Simulation summary

r2SCAN+rVV10 predicts that an unsupported 8-cation-layer HfO2 (011) slab cleaved from the monoclinic P21/c phase (1 × (O → 2 F) per face per cell, cell area 37 Å²) (remark: not checked against measurements) has a mean cation Bader charge in cation layer 1 (counted from the surface, mean of both faces) of 2.66 e, a mean cation Bader charge in cation layer 2 (counted from the surface, mean of both faces) of 2.66 e, a mean cation Bader charge in cation layer 3 (counted from the surface, mean of both faces) of 2.65 e and a mean cation Bader charge in cation layer 4 (counted from the surface, mean of both faces) of 2.65 e.
transition-state theory on r2SCAN+rVV10 predicts that bis(tert-butylimido)bis(dimethylamido)molybdenum adsorbed on a full inhibitor layer of trimethoxy(propyl)silane (bound by Si(nPr)(OMe)3 → SiC5H13O2* + CH2O* + ½ H2; 2.0 per nm²), less one molecule per cell, on bare Mo(110) (1.54 nm² cell) (remark: not checked against measurements; it binds more strongly between the inhibitors; rates may be too high at low temperature; with estimated vibrations) has a Arrhenius activation energy of molecular desorption (250 °C) of 1.12 eV, a log10 of the prefactor of molecular desorption in s⁻¹ (250 °C) of 19.7, a log10 of the rate constant of molecular desorption in s⁻¹ (150 °C) of 6.4, a log10 of the rate constant of molecular desorption in s⁻¹ (250 °C) of 8.9 and a log10 of the rate constant of molecular desorption in s⁻¹ (350 °C) of 10.7.
HSE06 hybrid DFT gives the point defect Ag_Si in alpha-quartz SiO2 (charge 0, spin 1/2, about C2 symmetry, nucleus: Si with 4 O at 1.61 to 1.62 Å, 4.13 Å from the atom with the most spin, mean of 2 alike) (remark: HSE06, which gave the structure, may spread the hole too far; the isotropic part lacks core polarization) an isotropic ²⁹Si hyperfine coupling a of -1.34 MHz and an axial ²⁹Si hyperfine coupling b (A∥ = a + 2b) of -0.40 MHz.
r2SCAN+rVV10 predicts that one Zr atom on a free-standing pristine PtS2 monolayer with the octahedral 1T structure (adatom binding site, substrate supercell of 48 atoms) has a highest filled level relative to the vacuum (on the atom's side) of -5.25 eV and a lowest empty level relative to the vacuum (on the atom's side) of -4.59 eV.
rev-vdW-DF2 gives substrate-free 1L 2H-WSe2 containing an intralayer Mn interstitial a most stable charge with Fermi level in mid gap of 0.00 e.
r2SCAN+rVV10 predicts that the reaction Al(CF3COO)* + CF3COOH(g) → Al(CF3COO)2* + H* (on O) at a top Al atom (originally bonded to 3 O) on bare (0001) surface of α-Al2O3 (1.37 nm² slab cell) (remark: not checked against measurements; a state may be metastable) has a reaction energy of the ligand's uptake of -3.15 eV.
scalar-relativistic Hartree-Fock gives the Ti–Ir pair (neutral atoms, isolated) (lowest-energy electronic solution found, vs. two non-interacting atoms) (remark: not checked against measurements) an interaction energy (0.7 Å apart) of 685.5 eV, an interaction energy (0.8 Å apart) of 391.8 eV and an interaction energy (0.9 Å apart) of 230.0 eV.
scalar-relativistic MP2 predicts that the Fe–Y pair (neutral atoms, isolated) (energies in the center-of-mass system, collision at zero impact parameter, lowest state found) (remark: not checked against measurements; far from CCSD(T), as second order isn't enough) has a distance of closest approach (at 30 eV) of 1.201 Å.